{"compound": "Heusler Fe2VAl", "method": "GW (G0W0 from HSE06)", "calculated bandgap energy [eV]": 0.28}